Calculated properties

[HISS] Pb2TiNbO6 (space group P4/mmm, #123), +1% biaxial strain in the (001) plane: volume = 12.7 Å³ per atom
[TASK] Li2TeO3 (space group P321, #150): hole mass (harmonic mean over directions) = 2.401 m_e
[r2SCAN+rVV10] NiAgCu3 (space group Imm2): density of states within about 0.2 eV of the Fermi level = 0.420 states/eV per atom
[r²SCAN] CdSe (space group R3m, #160): lowest optical phonon at the zone centre (negative if imaginary) = 31.57 cm⁻¹, mean lattice thermal conductivity at 300 K = 7.327 W/(m K), lattice thermal conductivity across the c axis at 300 K = 7.473 W/(m K), lattice thermal conductivity along the c axis at 300 K = 7.034 W/(m K), mean lattice thermal conductivity at 300 K with a single isotope of each element = 7.502 W/(m K) [experimental value: CdSe (hexagonal, P63mc): thermal conductivity = 0.09 W/(cm K); CdSe (hexagonal, point group 6mm, P63mc): thermal conductivity = 6.2 W/(m K) (single crystal, in the basal plane, 293 K), thermal conductivity = 6.9 W/(m K) (single crystal, along c, 293 K)]